| Formula | Theory | Remark | Result |
|---|---|---|---|
| silicon ditelluride (0001) [P-3m1] deposited on silver aluminate (11-20) [P63/mmc] | r²SCAN+rVV10 | - | closest atomic contact across the interface 2.93 Å; interfacial dipole shift -0.189 eV |
| Ba3As14(010) [P21/c] deposited on Bi2Al4O9(100) [Pbam] | r²SCAN+rVV10 | - | W_sep 0.256 J/m2; closest atomic contact across the interface 1.89 Å; interfacial dipole shift 0.802 eV |
| P63/m LaBr3(10-11) on Pm-3m BaSnO3(100) | r²SCAN+rVV10 with HSE06 band edges | - | VBO (LaBr3 relative to BaSnO3) 0.500 eV; CBO (LaBr3 relative to BaSnO3) 2.32 eV |
| Au(001) on La2SiO5(100) (X1 oxyorthosilicate structure) | r²SCAN+rVV10 with HSE06 band edges | - | Schottky barrier to the conduction band 3.66 eV |
| tellurium(10-10) [P3121] deposited on indium monoselenide (0001) [P63/mmc] | r²SCAN+rVV10 | - | W_sep 0.243 J/m2; closest atomic contact across the interface 3.49 Å; interfacial dipole shift -0.104 eV |
| lanthanum bismuthide (100) [Fm-3m]/lutetium nitride (100) [Fm-3m] interface, fit 2 | r²SCAN+rVV10 with HSE06 band edges | this method failed a lab check: a barrier's change between two metals on one substrate | Schottky barrier to the conduction band 0.228 eV; Schottky barrier to the valence band 0.836 eV |
| P6/mmm HfB2(0001) on Fm-3m Cs2GeF6(111) | r²SCAN+rVV10 | - | closest atomic contact across the interface 1.98 Å; interfacial dipole shift 3.15 eV |
| palladium(111) [Fm-3m] deposited on magnesium heptaboride (011) [Imma] | r²SCAN+rVV10 | - | closest atomic contact across the interface 2.03 Å; interfacial dipole shift 0.414 eV |